DFT results

## Cu2CoBr4(101) surface (space group I-42m, tetragonal), 9.9-Å-thick slab
r²SCAN+rVV10 results
highest spin moment of any atom: 2.466 Bohr magnetons

## Ti2MnIn (space group P4/mmm), (110) surface, 8.5 Å film
WC results
remark: doubtful: it includes the strain energy of another functional's geometry
surface formation energy: 1.94 J m⁻²

## SrCaCr2O8(100) surface (space group I-4m2, tetragonal), 3.7-Å-thick slab
SG4 results
ionisation energy: 6.92 eV

## Ru2B3C (space group Fmm2, orthorhombic)
DFT-LDA results
E_form: 0.04 eV atom⁻¹

## Co3PtNi2, (001)-cut slab, about 10 Å thick, with iron in place of the outermost cobalt
DFT (PBEsol) results
remark: doubtful
spin polarisation of the electronic states near the Fermi level: -70.47 %

## Rh4NiSi2 (space group R-3m, rhombohedral)
PET-OMat-S (machine-learned potential) results
lowest optical phonon frequency at Γ (imaginary shown as negative): 134.9 cm⁻¹

## Mg2YSnN (space group P4/mmm, tetragonal), point defect C_i⁰, 30 atoms per supercell, pure elements as reference
HSE06 hybrid DFT results
remark: doubtful: it includes the strain energy of another functional's geometry
energy of formation: 2.68 eV

## Pb3S2Te (space group C2/c), (010) surface, 19.5 Å film
MACE-MPA-0 (machine-learned potential) results
surface formation energy: 0.18 J m⁻²

## Be2Zn4SSe5 (space group P3m1, trigonal), point defect S_Se⁰ (site 5 of 5), 48 atoms per supercell, pure elements as reference
PET-MAD-S 1.6 (machine-learned potential) results
energy of formation: -0.21 eV

## Y4Al3GaO12 (space group P-1)
SCAN0 results
remark: doubtful: it includes the strain energy of another functional's geometry
energy of mixing ΔE_mix (reference states: YGaO3 and YAlO3, both in space group Pnma): 4.900 meV atom⁻¹

## ScHfIr2 (space group P4/mmm, tetragonal)
DFT (PBEsol) results
stiffness matrix element C13: 155.1 GPa
stiffness matrix element C33: 275.2 GPa
stiffness matrix element C44: 82.97 GPa
Poisson's ratio (Hill): 0.327
speed of sound (longitudinal, polycrystalline): 4.361 km/s
isotropic aggregate V_S: 2.212 km/s

## In6ReO12 (space group R-3, rhombohedral), point defect Cu_i⁰, 38 atoms per supercell
HSE06 hybrid DFT results
remark: doubtful
calculated largest gap near E_F: 1.116 eV

## NbW2S3Se3 (space group P3m1, trigonal), point defect Vac_S⁰ (site 3 of 3), 36 atoms per supercell
HSE06 hybrid DFT results
remark: doubtful: the cells may differ in a second way, such as a distortion that only some of them made, so their differences needn't come from the stated change
average DOS within approximately ±0.4 eV of the Fermi level: 0.208 states/eV per atom

## Pt2Se3Te (space group P3m1, trigonal), point defect Se_Pt⁰ (site 3 of 4), 36 atoms per supercell
r²SCAN+D3(BJ) results
average DOS within approximately ±0.4 eV of the Fermi level: 0.268 states/eV per atom

## BaSiF6(110) surface (space group Fm-3m, cubic), 12.1-Å-thick slab
rev-vdW-DF2 results
ionisation energy: 7.51 eV

## In2PSb (space group P3m1, trigonal), point defect S_P, site fraction 1/9
DFT (PBEsol) results
energy of substitution: -0.27 eV

## PdTl6 (space group P4/mmm, tetragonal)
r2SCAN meta-GGA results
crystal density: 11.32 g/cc
mean nearest-neighbour distance: 3.035 Å
average nearest-neighbor distance around Pd (CN = 8): 2.905 Å

## Cu2SnS2Se (space group Cmc2_1, orthorhombic)
DFT (PBEsol) results
lowest optical phonon frequency at Γ (imaginary shown as negative): 42.55 cm⁻¹

## Cd2HgO3 (space group R-3m)
HSE06 hybrid DFT results
calculated largest gap near E_F: 1.364 eV
calculated HOMO-LUMO gap: 1.364 eV

## W2PtPd3, (110) film, about 9 Å thick (on the ordered crystal's own axes), with Ag for the outermost Pd
OFR2 results
average DOS within approximately ±0.2 eV of the Fermi level: 0.589 states/eV per atom

## MnFe5Co2 (space group Cmm2), (010) surface, 3.9 Å film
r2SCAN meta-GGA results
average DOS within approximately ±0.2 eV of the Fermi level: 0.859 states/eV per atom
spin polarisation of the electronic states near the Fermi level: -70.55 %
highest spin moment of any atom: 3.948 Bohr magnetons

## RbNa2ReO4 (space group I-4)
r2SCAN meta-GGA results
cell volume per atom: 16.7 Å³/atom

## SbAsSe4 (space group Cm, monoclinic)
r²SCAN+D3(BJ) results
average nearest-neighbor distance around As (CN = 5): 2.675 Å
average nearest-neighbor distance around Sb (CN = 5): 2.810 Å

## TaWSe2Te2 (space group P3m1, trigonal), point defect Vac_Ta⁰ (next to 3 Se and 3 Te), 36 atoms per supercell, pure elements as reference
r2SCAN meta-GGA results
remark: doubtful: it includes the strain energy of another functional's geometry
energy of formation: 2.92 eV

## Ba3Sc2ZrO9 (space group P-3m1, trigonal), point defect Vac_Ba⁰ (site 1 of 2), 30 atoms per supercell, pure elements as reference
r2SCAN meta-GGA results
energy of formation: 10.33 eV

## Zr5Se4(110) surface (space group I4/m, tetragonal), 21.9-Å-thick slab
PET-OMat-S (machine-learned potential) results
surface formation energy: 0.50 J m⁻²

## Sr2MnFeO6 (space group P4/mmm), neutral Mn-on-Fe antisite, 40-atom cell
HSE06 hybrid DFT results
average DOS within approximately ±0.4 eV of the Fermi level: 0.074 states/eV per atom
spin polarisation of the electronic states near the Fermi level: 49.05 %
total magnetic moment per cell: 27 Bohr magnetons
highest spin moment of any atom: 3.624 Bohr magnetons

## α-AgAlO2, point defect Ru_Al, site fraction 1/7
HSE06 hybrid DFT results
energy of substitution: 5.57 eV

## Cr5Pt3 (space group Cmmm, orthorhombic), point defect Fe_Pt (next to 8 Cr and 4 Pt), site fraction 1/12
r2SCAN meta-GGA results
remark: doubtful: it includes the strain energy of another functional's geometry
energy of substitution: 2.17 eV

## YZr5In6 (space group Immm), (001) surface, 20.0 Å film
r²SCAN+D3(BJ)-ATM results
average DOS within approximately ±0.2 eV of the Fermi level: 0.770 states/eV per atom

## ZrTeSe (space group Cm, monoclinic)
optB88-vdW results
remark: doubtful: it includes the strain energy of another functional's geometry
E_form: -1.03 eV atom⁻¹

## Zn2Hg3SeTe4 (space group C2, monoclinic)
r2SCAN meta-GGA results
remark: doubtful: the gap is so narrow that the bands may be inverted
electron band mass: 0.03 m0